Computed values

When C8N2F4(111) in C2 is calculated with r2SCAN+rVV10, the specific surface energy is 0.11 J/m2.
We ran r2SCAN on K4MnCl6 in R-3c (remark: the magnetic order is undecided) and found that its largest atom-resolved magnetic moment is 4.47 μB, its saturation magnetic polarisation J_s is 0.00 T and its energy by which FM order is favored over the best competing order is 0.0 meV per magnetic atom.
When Sr3MgGeN4 in Pnna is calculated with r2SCAN, the B_0 is 80 GPa.
We ran r2SCAN on Ca8N5 in C2/m and found that its shear modulus μ is 26 GPa and its Young modulus is 67 GPa.
We ran r2SCAN+U on Ca2TiWO6 in P21/c and found that its B_0 is 187 GPa.
We ran r2SCAN on Cu5In in P-62m and found that its cell volume per atom is 13.0 Å3/atom.
We ran HSE06 on Ruddlesden-Popper Ba2ZrO4 (temperature: 300) and found that its lattice thermal conductivity along the c axis at 300 K (BTE, HSE06) is 2.65 W/(m K).
When BaY2O4 in Pnma (gap: HSE06, wavelength: 589, thickness: 500) is calculated with r2SCAN with independent particles and HSE06's gap, at long wavelengths, the static refractive index in the independent-particle approximation is 1.944 and the Δn(ω→0) in the IPA is 0.024.
When L10 MnPd in P4/mmm is calculated with r2SCAN, the formation energy per atom is -0.55 eV per atom.
When ilmenite-type CaPbO3 is calculated with r2SCAN+U, the ρ is 6.78 g/cc and the decomposition energy (negative if stable) is -20 meV per atom.
When LiBS2 in I-42d is calculated with r2SCAN, the ρ is 2.30 g/cc, the decomposition energy (negative if stable) is 3 meV per atom and the atomisation energy per atom is 4.34 eV per atom.
When Fe5Ir4 in I4/mmm is calculated with Meep, on r2SCAN, the contrast for dense lines and spaces on the mask is 93.5 % and the best focus (BF) difference between two pitches on the photomask is 11.6 nm.